{"formula": "gas-phase silylation Ti(N(CH3)2)2Cl2 + Si2H6 → Ti(N(CH3)2)2(SiH3)Cl + SiH3Cl", "xc": "PW6B95-D3(BJ)//ωB97X-D3(BJ)", "remark": "not checked against measurements", "activation enthalpy at 298 K relative to the separated reactants on the singlet surface [kJ mol⁻¹]": 143.1}
{"formula": "monoclinic hafnia", "sg": "P2_1/c", "case": "titanium substitutional on hafnium next to a nitrogen interstitial defect (Ti_Hf–N_i), charge +3, atom: Ti with 6 O at 1.84 to 2.34 Å and 1 N at 2.29 Å, part of the defect", "xc": "HSE06 ΔSCF on r²SCAN geometries", "remark": "such values missed their lab check, which had only other elements", "Ti 2p core-level shift with respect to Ti_Hf in the 0 charge state [eV]": 0.16}
{"formula": "the transition state of the gas-phase protolysis SiH3N(CH3)2 + CH3C(O)OH → SiH2(N(CH3)2)(OC(CH3)(O)) + H2", "case": "singlet path", "xc": "ωB97X-D3(BJ)", "absolute value of the imaginary frequency [cm-1]": 738, "q_Hirshfeld (first reactant fragment) [e]": -0.11}
{"formula": "amorphous ternary oxide containing gallium and zinc in a mole ratio of 1 to 1", "case": "O atom (bonded to 2 Ga and 1 Zn; 3.62 Å from the defect) at interstitial H (charge -1; as H on metal; nearest metals Zn at 1.6 Å, Zn at 1.8 Å, Ga at 3.1 Å, Ga at 3.2 Å and Zn at 3.3 Å)", "xc": "LAK on r²SCAN geometries", "remark": "such values missed their lab check; a learned potential made the glass; usually not the lowest form at this charge", "¹⁷O C_Q [MHz]": 4.75}
{"formula": "reaction ZrCp2Cl2* → Zr(cyclo[CCHCHCHCH])CpCl2* + H* on Al-terminated D023-ZrAl3(110)", "xc": "optB88-vdW//rev-vdW-DF2", "remark": "the same calculation in rev-vdW-DF2 missed its lab check", "energy barrier for the surface reaction from the adsorbed initial state [eV]": 0.88, "transition-state energy relative to the gas-phase reactant [eV]": -0.21}
{"formula": "ordered Hf0.5Zr0.5O2", "sg": "Pc", "case": "aluminum substitutional on zirconium next to a nitrogen substitutional on oxygen (Al_Zr–N_O), polar orthorhombic phase, Hf and Zr in alternate (001) planes, charge -1, spin 1/2, on the O site with 1 Hf and 2 Zr at a mean 2.11 Å, about C1 symmetry, nucleus: O with 2 Hf at 2.12 to 2.27 Å and 2 Zr at 2.14 to 2.28 Å, 2.91 Å from the atom with the most spin", "xc": "HSE", "p-orbital spin population in the atom's PAW sphere [electrons]": 0.013}
{"formula": "a-In–Ga–Zn–O with cation ratio In:Ga:Zn = 4:2:3", "case": "In atom (bonded to 5 O; to 6 O without the defect; 2.40 Å from the defect) at an O vacancy (charge 0; the missing O was bonded to 1 In, 1 Ga and 2 Zn; nearest metals Ga at 1.5 Å, Zn at 1.7 Å, Zn at 2.1 Å, In at 2.4 Å and Zn at 3.4 Å)", "xc": "HSE06 on r²SCAN geometries", "remark": "such values missed their lab check, which had only other elements; a learned potential made the glass", "C_Q (e²qQ/h) of ¹¹⁵In [MHz]": 280}
{"formula": "2H-MoS2", "sg": "P63/mmc", "case": "Cl on S's site next to N on S's site, 2H polytype, at the measured lattice, charge 0, atom: Mo with 1 N at 2.00 Å, 4 S at 2.40 Å and 1 Cl at 2.52 Å, 2.0 Å from the defect", "xc": "HSE06 ΔSCF on r²SCAN geometries", "remark": "such values missed their lab check, which had only other elements", "Mo 3d core-electron binding energy shift (ΔCEBE) relative to the pristine lattice [eV]": 0.29}
{"formula": "the reaction Al(EtCp)(CH3)2* → Al(EtCp)(CH3)* + CH3* on Al/Ru-terminated RuAl(110)", "xc": "RPBE//rev-vdW-DF2", "remark": "the top lies below the separated reactants or products", "transition-state energy relative to the gas-phase reactant [eV]": -0.80}
{"formula": "(001) silicon with Hf0.5Zr0.5O2 over an interlayer of SiO2", "case": "Si atom (bonded to 4 O at 1.60 to 1.68 Å; 4.1 Å from the defect's centre; 0.9 Å into the amorphous SiO2 from the SiO2/Hf0.5Zr0.5O2 interface nearest the channel's lower face) at interstitial H (charge +1; 1.2 Å into the amorphous SiO2 from the SiO2/Hf0.5Zr0.5O2 interface nearest the channel's lower face) in a stack", "xc": "r²SCAN ΔSCF on HSE06 geometries", "remark": "atoms' shifts narrowly missed their lab check; one small model of the interface; a final state kept from drawing electrons into an empty level; the frozen core made Si's shifts 12% too large in test molecules", "Si 2p core-level shift relative to the same atom in the defect-free structure [eV]": 0.26}
{"formula": "gaseous Rh(NH2)2F4", "xc": "ωB97X-D3(BJ)", "molecular dipole moment [D]": 0.00}
{"formula": "the reaction HCOOH* + I* → HCOO* + HI* on Mo(321) precovered with 5.4 I per nm²", "case": "1.11 nm² cell", "xc": "harmonic transition-state theory on optB88-vdW//rev-vdW-DF2", "remark": "the same calculation in rev-vdW-DF2 missed its lab check on clean surfaces' barriers; the layer rearranges into a higher form than its reference, and a lower one may exist; the path's real top is probably higher; only an estimate, as no saddle converged", "base-10 logarithm of the per-site forward rate constant in s⁻¹ at 200 °C and unit coverages": 8.5, "base-10 logarithm of the per-site forward rate constant in s⁻¹ at 300 °C and unit coverages": 9.6, "base-10 logarithm of the per-site forward rate constant in s⁻¹ at 400 °C and unit coverages": 10.3, "log10(k_rev/s⁻¹) at 300 °C, per site at unit coverages": 9.5}